## BiIn (P4/nmm), under biaxial strain of +4.5% in the (100) plane, other dimensions fixed
WC results
DOS within ~0.2 eV of E_F: 0.311 states/eV per atom

## ZnCd₃S₃Se (P4/mmm)
MS2 results
DOS within ~0.2 eV of E_F: 0.153 states/eV per atom

## Pt₃SnZrSe₁₀ (P3m1)
rVV10 results
E_f: -0.53 eV per atom

## TlPtBiO6 (P312), +0.8% biaxial strain in the (10-10) plane
DFT (PBEsol) results
average volume per atom: 13.4 A^3/atom

## Pb₄MgSSe₄ (I4/m), (001)-plane biaxial strain: -0.5%
DFT (r2SCAN) results
remark: doubtful: the k-points may have missed a band edge, or a crossing of bands
calculated smallest valence-to-conduction band gap at the same k-point: 1.322 eV

## NiMnP (P4/nmm)
MACE-MPA-0 (machine-learned potential) results
lowest q = 0 optical phonon frequency ν_opt (minus sign if imaginary): 125.9 cm⁻¹

## PbSr₃O₄ (Pm3̄m)
TASK results
harmonic average of the effective mass of holes over crystal directions: 0.210 m₀

## SbInPAs (R3m), under 2 GPa pressure
LDA+SOC results
calculated band gap: 0.00 eV